Simulation summary

A neutral vacancy on the nitrogen sublattice ($\mathrm{V_{N}}$) in ZnHfN$_2$ (space group #156) was studied in r2SCAN with the RPA's correction, where its RPA-corrected nitrogen vacancy formation energy equals 3.60 eV. Within r2SCAN+rVV10, a (0 0 1)-oriented K$_2$ZnF$_4$ surface (space group #139) is found to have an E$_{surf}$ of 0.31 J/m^2.